DFT results

| formula | space group | case | functional | remark | calculated band gap [eV] |
|---|---|---|---|---|---|
| La<sub>3</sub>Mn<sub>2</sub>N<sub>5</sub>(010) slab | Immm | 7.5 Å thin film | HSE12s | not the ground state | 0.00 |
| ordered In<sub>0.4</sub>Al<sub>0.6</sub>P<sub>0.4</sub>As<sub>0.6</sub>(100) slab | Imm2 | 4.1 Å thin film | HSE06 | - | 2.29 |
| Li<sub>2</sub>TlAsS<sub>4</sub> | I-42m | - | TM | - | 1.54 |
| Au6In2Bi3Sb | Pm | - | HSE06 | - | 0.00 |
| YbAl3 | - | (311) film, about 8 Å thick, with In for the outermost Al | MS-PBEl | 4f levels left out | 0.00 |
| MnPt<sub>2</sub>O<sub>6</sub> | P-31m | - | B3PW91 | - | 2.71 |
| ordered Ga<sub>0.5</sub>Al<sub>0.5</sub>P<sub>0.75</sub>As<sub>0.25</sub>(11-20) slab | P3m1 | 5.8 Å thin film | HSE06 | - | 1.79 |
| NbRuNiAl(110) slab | F-43m | 4.3 Å thin film | HISS | - | 0.00 |